Calculated properties

Ca2Pd6Ga [No. 12] (uniaxial strain ∥ [100]: +2%) was studied in PET-OMAD-S (machine-learned potential), where its V/N equals 17.7 Å^3/atom.
ZrAuAl [Imma] was studied in AM05, where its V/N equals 17.7 Å^3/atom.
Within MACE-MPA-0 (machine-learned potential), Zr5In [No. 65] is found to have a V/N of 22.6 Å^3/atom.
CuAu-ordered Ga2PAs [P-4m2] (+2% biaxial strain in the (001) plane) was studied in r²SCAN+rVV10, where its V/N equals 21.7 Å^3/atom.